First-principles data

transition-state theory on HSE06-D3(BJ)//r²SCAN+rVV10 run on amorphous SiO2 with 4.1 OH/nm², reaction O-H* + MoO2Cl2 → O-MoO2Cl* + HCl at a full inhibitor layer of butylphosphonic acid (bound by BuPO3H2 + OH* → PC4H10O3* + H2O; 3.4 per nm²), at a gas pressure of 10 Pa, in a 1.45 nm² simulation cell (remark: not checked against measurements; an unconfirmed saddle; one patch of a glass that a learned potential made; the separated products may be too high; the slab has a lower form; with estimated vibrations) finished: log10 of the net rate per site in s⁻¹ at 250 °C, ignoring competing reactions = -13.1, log10 of the net rate per site in s⁻¹ at 400 °C, ignoring competing reactions = -10.2, log10 of the net rate per site in s⁻¹ at 550 °C, ignoring competing reactions = -8.4